DFT results

formula	system	theory	peak pull-back force F_max(Si) [eV/Å]	upward displacement of the Si atom at maximum force [Å]	off-normal flight angle at the point of Si escape [°]	in-plane kinetic energy of Si on leaving the surface [eV]	kinetic energy in the slab upon escape of the silicon atom [eV]	maximum slab-atom displacement d_max as the Si clears the surface [Å]
bare Si(100), with buckled dimers (p(2×2))	recoil ejection of Si from the surface, kick along the outward normal to the Si atom, which has 3 Si-Si bonds to the surface and is outermost, 1.18 nm² cell at 0 K, one trajectory after a recoil of 8.431 eV	r²SCAN molecular dynamics	3.64	1.16	33	0.35	0.36	1.07